{"formula": "Ag2S", "sg": "Cmcm", "case": "platinum substitutional on silver (Pt(Ag)) (6-fold site), 1 in 16", "xc": "optB88-vdW", "remark": "doubtful: it includes the strain energy of another functional's geometry", "substitution energy E_sub [eV]": 0.86}
{"formula": "CdHg2SeO6 (001) surface", "sg": "P-1", "case": "13.9 Å film", "xc": "PBEsol", "CBM depth below vacuum [eV]": 6.10}
{"formula": "KAgCO3", "sg": "Pcca", "xc": "r2SCAN", "unit cell dimension a [Å]": 5.685, "cell length b [Å]": 10.30, "unit-cell parameter c [Å]": 5.875}
{"formula": "LaCrS3 (010) surface", "sg": "Pnma", "case": "3.8 Å film", "xc": "r²SCAN+rVV10", "largest atomic spin magnetic moment [Bohr magnetons]": 2.717}
{"formula": "Cu2Al3", "sg": "P-3m1", "case": "tin substitutional on copper (Sn(Cu)), 1 in 12", "xc": "SCAN", "near-Fermi-level density of states (DOS, window half-width ≈ 0.4 eV) [states/eV per atom]": 0.280}
{"formula": "Au2Ag", "sg": "I4/mmm", "case": "neutral oxygen interstitial (O(i)), 27-atom cell, Ag-rich", "xc": "PBEsol", "remark": "doubtful", "formation enthalpy [eV]": 1.14}
{"formula": "BaMnPtO6 (11-20) surface", "sg": "P312", "case": "5.1 Å film", "xc": "BLYP", "CBM depth below vacuum [eV]": 5.45}
{"formula": "WNi12Zn3", "sg": "P4/mmm", "xc": "PBEsol", "near-Fermi-level density of states (DOS, window half-width ≈ 0.4 eV) [states/eV per atom]": 0.993, "spin polarisation near the Fermi level [%]": -26.27, "G_Hill [GPa]": 93.54, "E_Hill [GPa]": 244.9, "elastic stiffness c11 [GPa]": 291.2, "elastic stiffness c12 [GPa]": 178.6}
{"formula": "RhPtPd4", "sg": "C2/m", "xc": "HSE06", "remark": "doubtful: it includes the strain energy of another functional's geometry", "E_f [eV/atom]": 0.09}
{"formula": "SrPtAuIn", "sg": "R3m", "case": "neutral Sr vacancy, 32-atom cell, from the pure elements", "xc": "r2SCAN", "formation enthalpy [eV]": 3.57}
{"formula": "Mo2C", "sg": "Pnnm", "xc": "PBEsol", "near-Fermi-level density of states (DOS, window half-width ≈ 0.2 eV) [states/eV per atom]": 0.553}
{"formula": "Hf2AsP (11-20) surface", "sg": "P63/mmc", "case": "9.2 Å film", "xc": "WC", "near-Fermi-level density of states (DOS, window half-width ≈ 0.2 eV) [states/eV per atom]": 0.463}
{"formula": "Cs2NaAlF6", "sg": "Fm-3m", "xc": "HSE06", "computed largest Eg near the Fermi energy [eV]": 9.203, "computed ε(lowest unoccupied) − ε(highest occupied) [eV]": 9.203}
{"formula": "Ga3Al2N2P3", "sg": "Cm", "xc": "PBEsol", "E_f [eV/atom]": -0.50}
{"formula": "In5GaAs2Sb4 (100) surface", "sg": "C2", "case": "20.1 Å film", "xc": "HSE06", "remark": "doubtful: it includes the strain energy of another functional's geometry", "surface energy γ [J/m²]": 0.42}
{"formula": "Sc3Pt3CuGe2", "sg": "P-62m", "xc": "WC", "near-Fermi-level density of states (DOS, window half-width ≈ 0.2 eV) [states/eV per atom]": 0.532}
{"formula": "FePt4Ni3", "sg": "I4/mmm", "xc": "PET-OMat-S (machine-learned potential)", "incompressibility [GPa]": 121}
{"formula": "Ni3Si4 (001) surface", "sg": "C2/m", "case": "13.5 Å film", "xc": "PBEsol", "workfunction [eV]": 4.52}
{"formula": "CuCo2As2O8", "sg": "P-1", "case": "(001) surface, 6.2 Å film", "xc": "r²SCAN+rVV10", "largest atomic spin magnetic moment [Bohr magnetons]": 2.589}
{"formula": "Li4TeSeO8", "sg": "P2221", "xc": "MACE-MPA-0+D3(BJ) (machine-learned potential)", "mean atomic volume [A^3/atom]": 10.4}
{"formula": "K2InBiCl6", "sg": "R3", "case": "neutral potassium-site vacancy (V(K)) (site 2 of 2), 30-atom cell", "xc": "WC", "remark": "doubtful: the moment doesn't fit the electron count, so bands are partly filled on this k-mesh", "total spin magnetic moment of the cell [Bohr magnetons]": 0.556, "largest atomic spin magnetic moment [Bohr magnetons]": 0.190}
{"formula": "AgGaP2Se6", "sg": "C2", "xc": "HSE06+D3", "median energy of optical excitations [eV]": 5.714}
{"formula": "CsKPdH4", "sg": "I-4m2", "case": "(100) surface, 12.1 Å film", "xc": "r²SCAN+D3(BJ)-ATM", "remark": "doubtful: it includes the strain energy of another functional's geometry", "surface energy γ [J/m²]": 0.19}
{"formula": "Ag2GeS3", "sg": "Imm2", "xc": "PET-OMAD-S (machine-learned potential)", "G_Hill [GPa]": 15.04, "E_Hill [GPa]": 41.72, "polycrystalline Poisson's ratio ν (Hill average)": 0.387, "longitudinal wave velocity of the polycrystalline aggregate [km/s]": 4.062, "polycrystalline shear wave velocity [km/s]": 1.746, "θD from the mean sound velocity [K]": 211.0}
{"formula": "Pb8S2TeSe5", "sg": "I4/mmm", "xc": "MACE-MPA-0 (machine-learned potential)", "E_f [eV/atom]": -0.53}
{"formula": "MgSc4PdCu2", "sg": "R-3m", "case": "(11-20) surface, 11.7 Å film", "xc": "optPBE-vdW", "workfunction [eV]": 3.75}
{"formula": "Ni4GeSi", "sg": "P4mm", "xc": "TM", "near-Fermi-level density of states (DOS, window half-width ≈ 0.4 eV) [states/eV per atom]": 0.310}
{"formula": "CdGeO3 perovskite", "sg": "Pnma", "case": "(001) surface, 10.5 Å film", "xc": "HSEsol+SOC", "ionization energy [eV]": 7.57}
{"formula": "Zn3HgSSe3", "sg": "Pm", "xc": "PBEsol", "computed bandgap [eV]": 0.49}
{"formula": "SO3", "sg": "P21/c", "case": "hydrogen substitutional on oxygen (H(O)) (site 1 of 3), 1 in 24", "xc": "LDA", "remark": "doubtful: it includes the strain energy of another functional's geometry", "substitution energy E_sub [eV]": 2.72}
{"formula": "thortveitite-type Sc2Si2O7", "xc": "HSE06", "computed largest Eg near the Fermi energy [eV]": 6.366, "computed ε(lowest unoccupied) − ε(highest occupied) [eV]": 6.366}
{"formula": "Cs2CdTiO4", "sg": "I-4", "xc": "HSE06", "median energy of optical excitations [eV]": 10.00}